Relaxed structures from a DFT study of the reaction Ru(CO)4* → Ru(CO)3* + CO* on Ru(0001) precovered with 3.9 CO per nm²

They can include metastable forms and reference structures, such as a clean host or a free molecule. Learned potentials proposed many of the starting structures, and made any amorphous part.

A slab (C4O4Ru64), relaxed in rev-vdW-DF2 with the first 32 atoms held:
72
Lattice="10.8425 0 0 -5.4212 9.3898 0 0 0 25" pbc="T T F"
Ru 0 1.565 6
Ru 2.711 1.565 6
Ru 5.421 1.565 6
Ru 8.132 1.565 6
Ru -1.355 3.912 6
Ru 1.355 3.912 6
Ru 4.066 3.912 6
Ru 6.777 3.912 6
Ru -2.711 6.26 6
Ru 0 6.26 6
Ru 2.711 6.26 6
Ru 5.421 6.26 6
Ru -4.066 8.607 6
Ru -1.355 8.607 6
Ru 1.355 8.607 6
Ru 4.066 8.607 6
Ru 1.355 0.783 8.138
Ru 4.066 0.783 8.138
Ru 6.777 0.783 8.138
Ru 9.487 0.783 8.138
Ru 0 3.13 8.138
Ru 2.711 3.13 8.138
Ru 5.421 3.13 8.138
Ru 8.132 3.13 8.138
Ru -1.355 5.477 8.138
Ru 1.355 5.477 8.138
Ru 4.066 5.477 8.138
Ru 6.777 5.477 8.138
Ru -2.711 7.825 8.138
Ru 0 7.825 8.138
Ru 2.711 7.825 8.138
Ru 5.421 7.825 8.138
Ru 2.719 1.563 10.243
Ru 5.427 1.562 10.242
Ru 4.072 3.906 10.243
Ru 0.018 1.561 10.28
Ru 8.127 1.559 10.281
Ru -1.349 3.898 10.268
Ru 1.352 3.914 10.252
Ru 6.794 3.915 10.251
Ru 2.723 6.246 10.28
Ru 5.422 6.246 10.28
Ru -2.713 6.261 10.269
Ru 0.016 6.262 10.268
Ru -4.053 8.613 10.28
Ru -1.349 8.591 10.251
Ru 1.358 8.615 10.281
Ru 4.073 8.603 10.268
Ru 1.338 0.766 12.329
Ru 6.802 0.768 12.327
Ru 9.49 0.782 12.33
Ru -0.019 3.109 12.323
Ru 8.158 3.105 12.324
Ru 1.364 5.504 12.323
Ru 4.071 5.501 12.329
Ru 6.775 5.508 12.325
Ru -2.738 7.811 12.325
Ru 0.035 7.815 12.324
Ru 2.712 7.823 12.33
Ru 5.427 7.822 12.328
Ru 4.068 0.735 12.437
Ru 2.677 3.149 12.434
Ru 5.463 3.152 12.437
Ru -1.35 5.474 12.45
C 4.072 0.457 14.309
C 2.422 3.29 14.305
C 5.697 3.291 14.31
C -1.355 5.478 14.341
O 4.074 0.308 15.457
O 2.288 3.364 15.452
O 5.821 3.368 15.458
O -1.358 5.481 15.498
